{"formula": "Ga6Al2N5P3", "sg": "Pm, No. 6", "case": "Ge substituting for P (Ge_P) (site 1 of 3), 1/6 substitution", "xc": "WC", "remark": "doubtful: it includes the strain energy of another functional's geometry", "substitution energy [eV]": 1.35}
{"formula": "TiTaNb", "sg": "I4mm, No. 107", "xc": "PET-OMAD-S (machine-learned potential)", "shear modulus (Hill average) [GPa]": 15.23, "Young's modulus (Hill average) [GPa]": 44.02, "elastic constant C11 [GPa]": 162.9, "elastic constant C12 [GPa]": 112.0, "elastic constant C13 [GPa]": 124.6, "elastic constant C33 [GPa]": 161.9}